Computed values

bare Cu(100), reaction MoCl5 → MoCl4* + Cl* at a full inhibitor layer of (dimethylamino)trimethylsilane (bound by SiMe3(NMe2) → SiC5H14N* + ½ H2; 2.0 per nm²), less one molecule per cell,, 1.01 nm² cell by r2SCAN+rVV10 -> Bader charge of the reacting Cu atom at the transition state 0.17 e, Bader charge of the reacting Mo atom at the transition state 1.47 e, Bader charge of the reacting Cl atom at the transition state -0.59 e